DFT results

Task: estimate the r2SCAN+rVV10 result for monoclinic MnSb$_{4}$S$_{7}$ (C2/m, #12).
Answer: density of states effective mass of holes 1.9 m₀, N$_{v}$ at 300 K 6.4e+19 per cm³ and energy offset ΔE to the next same-spin valence band 0.04 eV

Q: What does r2SCAN+rVV10 give for monoclinic C$_{12}$H$_{14}$CaN$_{2}$O$_{8}$ (C2/m, #12)?
A: The density of states effective mass of holes is 2.1 m₀, the N$_{v}$ at 300 K is 7.5e+19 per cm³ and the valence-band separation E$_{v1}$ − E$_{v2}$ is 0.27 eV.

Q: What does r2SCAN+rVV10 give for InAlSe3 (Cmc21)?
A: The density of states effective mass of holes is 3.3 m₀, the N$_{v}$ at 300 K is 1.5e+20 per cm³ and the valence-band separation E$_{v1}$ − E$_{v2}$ is 0.03 eV.

Q: What does r2SCAN+rVV10 give for monoclinic InBr$_{2}$Cl (Cm, #8)?
A: The density of states effective mass of holes is 5.9 m₀, the N$_{v}$ at 300 K is 3.6e+20 per cm³ and the valence-band separation E$_{v1}$ − E$_{v2}$ is 0.00 eV.

Task: estimate the r2SCAN+rVV10 result for orthorhombic PtO$_{2}$ (platinic oxide) (Cmce, #64).
Answer: density of states effective mass of holes 19 m₀, N$_{v}$ at 300 K 2.1e+21 per cm³ and valence-band separation E$_{v1}$ − E$_{v2}$ 0.00 eV

Task: estimate the r2SCAN+rVV10 result for triclinic ZnV$_{2}$O$_{2}$F$_{8}$ (P$\bar{1}$, #2).
Answer: density of states effective mass of holes 9.7 m₀, N$_{v}$ at 300 K 7.5e+20 per cm³ and valence-band separation E$_{v1}$ − E$_{v2}$ 0.02 eV

Task: estimate the r2SCAN+rVV10 result for monoclinic InRhBr$_{6}$ (C2, #5).
Answer: density of states effective mass of holes 5.1 m₀, N$_{v}$ at 300 K 2.9e+20 per cm³ and valence-band separation E$_{v1}$ − E$_{v2}$ 0.14 eV

Q: What does r2SCAN+rVV10 give for monoclinic MnPt$_{2}$Se$_{6}$ (C2/m, #12)?
A: The density of states effective mass of holes is 2.9 m₀, the N$_{v}$ at 300 K is 1.2e+20 per cm³ and the energy offset ΔE to the next same-spin valence band is 0.13 eV.

Q: What does r2SCAN+rVV10 give for monoclinic CdH$_{2}$Cl$_{2}$ (C2/m, #12)?
A: The density of states effective mass of holes is 13 m₀, the N$_{v}$ at 300 K is 1.2e+21 per cm³ and the valence-band separation E$_{v1}$ − E$_{v2}$ is 0.00 eV.

Q: What does r2SCAN+rVV10 give for monoclinic RbTlZrS$_{3}$ (P2$_{1}$/m, #11)?
A: The density of states effective mass of holes is 0.98 m₀, the N$_{v}$ at 300 K is 2.4e+19 per cm³ and the valence-band separation E$_{v1}$ − E$_{v2}$ is 0.45 eV.

Q: What does r2SCAN+rVV10 give for orthorhombic BiAlS$_{3}$ (Ama2, #40)?
A: The density of states effective mass of holes is 2.4 m₀, the N$_{v}$ at 300 K is 9.1e+19 per cm³ and the valence-band separation E$_{v1}$ − E$_{v2}$ is 0.25 eV.

Q: What does r2SCAN+rVV10 give for triclinic C$_{12}$H$_{10}$Cu$_{3}$I$_{3}$N$_{6}$ (P$\bar{1}$, #2)?
A: The density of states effective mass of holes is 6.6 m₀, the N$_{v}$ at 300 K is 4.3e+20 per cm³ and the valence-band separation E$_{v1}$ − E$_{v2}$ is 0.00 eV.